Task: estimate the HSE03 result for ordered Cd₀.₅Hg₀.₅S in P4̄m2 (remark: doubtful: it includes the strain energy of another functional's geometry).
Answer: energy of mixing ΔE_mix (reference states: CdS and HgS, both in space group F4̄3m) 0.670 meV/atom